Computed values

Calculations on the reaction MoCl* → Mo* + Cl* on Mo(110) precovered with 14.3 Si per nm² (1.12 nm² cell) with optB88-vdW//rev-vdW-DF2 (remark: the same calculation in rev-vdW-DF2 missed its lab check on clean surfaces' barriers; the barrier may be too high, as the path starts above the reactants' lowest state; the surface itself rearranges) yield a transition-state energy relative to that on the clean surface, both referenced to the gas phase of 0.30 eV. Calculations on the reaction HCOOH* → HCO* + OH* on Ru(0001) precovered with 1.3 (EtCp) per nm² (1.59 nm² cell) with rev-vdW-DF2 (remark: this method missed its lab check on clean surfaces' barriers; the clean surface's cell may differ in width) yield a transition-state energy relative to that on the clean surface, both referenced to the gas phase of 0.01 eV. With r2SCAN+rVV10//rev-vdW-DF2, we obtain for the reaction Rh(EtCp)* → Rh(cyclo[C(CHCH3)CHCHCHCH])* + H* on Rh(111) precovered with 4.0 N per nm² (1.01 nm² cell) (remark: the same calculation in rev-vdW-DF2 missed its lab check on clean surfaces' barriers; the slab's lower magnetic state isn't used; it binds differently on the clean surface) a transition-state energy relative to that on the clean surface, both referenced to the gas phase of -0.13 eV. Calculations on the reaction Cu(dmap)2* → Cu(dmap)* + dmap* on Al-terminated θ-CuAl2(001) precovered with 5.5 CH3 per nm² (1.83 nm² cell, dmap: 1-dimethylamino-2-propoxide) with optB88-vdW//rev-vdW-DF2 (remark: the same calculation in rev-vdW-DF2 missed its lab check on clean surfaces' barriers; the surface itself rearranges; the layer rearranges into a higher form than its reference, and a lower one may exist; it binds differently on the clean surface) yield a transition-state energy relative to that on the clean surface, both referenced to the gas phase of 0.96 eV.